First-principles data

K2NaBiF6 (P4/mmm) (at 1.5 GPa) was studied in HSE06@PBE, where its computed lowest direct bandgap equals 4.436 eV.
Within HSE06@PBE, Ag3SbO3 (R3c) is found to have a computed lowest direct bandgap of 3.023 eV.